Formula & Symmetry & Theory & Result \\
\hline
Zr2NF2 & P-3m1 & a learned potential, on a structure that the potential relaxed and DFT didn't & MLIP-relaxed volume (no DFT relaxation) 12.68 Å³/atom; ΔEf with both energy and relaxation from an ML potential instead of DFT -2.598 eV per atom; MLIP energy above competing phases (MLIP-relaxed structure, no DFT relaxation) 179 meV per atom \\
Sr4Cu3Ga & P-6m2, no. 187 & DFT-PBEsol & calculated energy band gap 0.00 eV \\
bismuth selenide iodide (BiSeI) & Pnma, no. 62 & r2SCAN, of the electrons alone & optical anisotropy Δn 0.374; refractive index 2.889 \\
thallium indium sulfide-III & - & r2SCAN+rVV10 & density 6.71 g/cm³; E_hull (compound itself excluded from the hull) -44 meV per atom; cohesive energy per atom 3.50 eV per atom \\
Ra2YPaO6 & Fm-3m, no. 225 & DFT (r2SCAN) & density 8.28 g/cm³; E_hull (compound itself excluded from the hull) -96 meV per atom; cohesive energy per atom 6.63 eV per atom \\
LaRh2P2 & P4/nmm, no. 129 & DFT (r2SCAN) & V/N 16.9 Å³/atom \\
Ag7O8 & Fm-3m & DFT (r2SCAN) & V/N 16.0 Å³/atom \\
ZrNbGaC & P-6m2, no. 187 & DFT (r2SCAN) & enthalpy of formation -0.72 eV per atom \\